Calculated properties

## substitutional I at the Ir site 4.4 Å below the Al/Ir-terminated IrAl(110) surface
r2SCAN+rVV10 on rescaled rev-vdW-DF2 geometries results
remark: the same calculation in rev-vdW-DF2 missed its lab check on pure metals
substitution energy (I taken from gaseous HI minus ½ H2, Ir returned to solid Ir): 7.74 eV

## W_Ta substitutional defect in amorphous Ru50Ta50, mean over sites
PBEsol on r2SCAN geometries results
remark: not checked against measurements; a learned potential made the glass; only 2 sites gave a value
substitution energy (against bulk W and bulk Ta): 0.67 eV

## iodine incorporated at one Si lattice site 0.5 Å beneath the Si-terminated (112) surface of WSi2 (tetragonal), I relaxes off the site
BEEF-vdW on rescaled rev-vdW-DF2 geometries results
remark: the same calculation in rev-vdW-DF2 missed its lab check on pure metals
substitution energy (I taken from gaseous HI minus ½ H2, Si returned to solid Si): -0.55 eV
segregation energy (from the like site 4.4 Å deep, negative if this site is favored): -5.05 eV

## Ni/Si-terminated NiSi(010) slab with N substituted for one of its top-layer Si atoms, axes b < a < c, N relaxes off the site
RPBE on rescaled rev-vdW-DF2 geometries results
remark: the same calculation in rev-vdW-DF2 missed its lab check on pure metals; a host atom moved far off its site; metastable, as a structure with a displaced host atom lies lower
substitution energy (N taken from gaseous NH3 minus 3/2 H2, Si returned to solid Si): 2.18 eV
segregation energy (from the like site 5.0 Å deep, negative if this site is favored): -1.83 eV

## one hafnium atom incorporated on the nickel sublattice of NiSi2 at 3.8 Å below the silicon-terminated (111) face
RPBE on rescaled rev-vdW-DF2 geometries results
remark: the same calculation in rev-vdW-DF2 missed its lab check on pure metals; a whole plane shifted sideways, so it may depend on the slab's size; metastable, as a structure with a displaced host atom lies lower
substitution energy (Hf taken from solid Hf, Ni returned to ferromagnetic solid Ni): 2.55 eV

## W occupying a single Ru vacancy in CsCl-type RuSi, 2.2 Å below the mixed Ru–Si termination of the (110) surface
r2SCAN+rVV10 on rescaled rev-vdW-DF2 geometries results
remark: the same calculation in rev-vdW-DF2 missed its lab check on pure metals
substitution energy (W taken from solid W, Ru returned to solid Ru): 2.37 eV
segregation energy (from the like site 4.2 Å deep, negative if this site is favored): 0.35 eV

## F_Co in CoAl(110) (Al/Co-terminated, site depth 2.1 Å), F relaxes off the site
BEEF-vdW on rescaled rev-vdW-DF2 geometries results
remark: the same calculation in rev-vdW-DF2 missed its lab check on pure metals; metastable, as the impurity lies over 1 eV lower away from the site
substitution energy (F taken from gaseous HF minus ½ H2, Co returned to ferromagnetic solid Co): 2.07 eV
segregation energy (from the like site 4.1 Å deep, negative if this site is favored): -0.54 eV

## Mo(100) with one top-layer Mo atom replaced by Zn
rev-vdW-DF2 results
remark: this method missed its lab check on pure metals
substitution energy (Zn taken from solid Zn, Mo returned to solid Mo): -1.17 eV
segregation energy (from the like site 4.6 Å deep, negative if this site is favored): -2.04 eV

## Ru_Ti in Ti5Si3(0001) (Si/Ti-terminated, site depth 5.1 Å)
RPBE on rescaled rev-vdW-DF2 geometries results
remark: the same calculation in rev-vdW-DF2 missed its lab check on pure metals
substitution energy (Ru taken from solid Ru, Ti returned to solid Ti): 0.64 eV

## substitutional Ta at the Ti site 1.0 Å below the Si-terminated C54-TiSi2(111) surface, axes a < b < c
BEEF-vdW on rescaled rev-vdW-DF2 geometries results
remark: the same calculation in rev-vdW-DF2 missed its lab check on pure metals; the clean surface is partly reconstructed
substitution energy (Ta taken from solid Ta, Ti returned to solid Ti): 0.46 eV
segregation energy (from the like site 4.7 Å deep, negative if this site is favored): 0.20 eV

## δ-Ni2Si(100) slab in which one Ni atom 0.7 Å below the Ni-terminated surface is replaced by Ru, axes b < a < c
rev-vdW-DF2 results
remark: this method missed its lab check on pure metals; the clean slab may be magnetic
substitution energy (Ru taken from solid Ru, Ni returned to ferromagnetic solid Ni): 0.82 eV

## Rh(111) with one top-layer Rh atom replaced by S, S relaxes off the site
RPBE on rescaled rev-vdW-DF2 geometries results
remark: the same calculation in rev-vdW-DF2 missed its lab check on pure metals
substitution energy (S taken from gaseous H2S minus H2, Rh returned to solid Rh): -0.26 eV
segregation energy (from the like site 4.3 Å deep, negative if this site is favored): -1.80 eV